First-principles data

[HSE06] Sn6AuNi5 (R-3), -2.25% equibiaxial strain in (0001): calculated electronic band gap = 0.00 eV